CaCuGe (Pnma); DFT-r2SCAN; modulus of rigidity 45.8 GPa; modulus of elasticity in tension 112 GPa; Poisson's ratio σ 0.23; crystal density 5.13 g/cm3; K 67.0 GPa; universal elastic anisotropy (A$_U$) 0.31
HfTi$_4$S$_8$ (R$\bar{3}$m); DFT-r2SCAN; calculated bandgap energy 0.0 eV
ScZrFe$_4$ (F$\bar{4}$3m); DFT-r2SCAN; Re ε$_r$ at 633 nm wavelength -3.5; imaginary part of the dielectric constant at a wavelength of 633 nm 30
Ba$_2$SrIn (P4/mmm); DFT-r2SCAN; modulus of rigidity 9.0 GPa; modulus of elasticity in tension 22.4 GPa; Poisson's ratio σ 0.24; crystal density 3.94 g/cm3; K 13.9 GPa; universal elastic anisotropy (A$_U$) 0.79